Simulation summary

r2SCAN+rVV10 gives Heusler Ni₂VSn an energy of formation of -0.15 eV/atom.